Computed values

We ran rev-vdW-DF2 on a single Pt-for-Si substitution 5.1 Å under the mixed Si–Ti termination of Ti5Si3(0001) and found that its height of the platinum atom over the uppermost atoms of the pristine surface is -5.09 angstrom, its displacement Δr of Pt from its nominal lattice site is 0.04 angstrom, its shortest d(Pt–Ti) is 2.62 angstrom, its shortest d(Pt–Si) is 2.88 angstrom, its Bader effective charge of Pt is -2.05 e and its largest atomic displacement in the host lattice is 0.09 angstrom.